r2SCAN on r2SCAN+rVV10 geometries run on NH-terminated TiN(111) (1 ML of NH on the sites of the next N layer), intact adsorbed ZrCl4, 1.08 nm⁻² coverage (remark: an idealized termination) finished: adsorbate-modified work function = 5.81 eV
r2SCAN on r2SCAN+rVV10 geometries run on bare Ru(0001), intact adsorbed 2,2,6,6-tetramethyl-3,5-heptanedione (enol), coverage 0.63 per nm² finished: adsorbate-modified work function = 4.06 eV
r2SCAN on r2SCAN+rVV10 geometries run on bare Ir(111), adsorbed product of the step SiH3* → SiH2* + H* (earlier: SiH4 dissociates at its bond to H), coverage 0.98 per nm² (remark: one H had left the Si atom beforehand, which the equation doesn't show; the product may have lower forms) finished: adsorbate-modified work function = 5.05 eV
r2SCAN on r2SCAN+rVV10 geometries run on pristine rhenium (0001) substrate, adsorbed product of the step SiMe3(NMe2) → SiMe3* + NMe2*, 0.95 nm⁻² coverage (remark: the product may have lower forms) finished: adsorbate-modified work function = 3.75 eV
r2SCAN on r2SCAN+rVV10 geometries run on pristine copper (111) substrate, intact adsorbed Ti(NMe2)4, 0.67 nm⁻² coverage finished: adsorbate-modified work function = 3.42 eV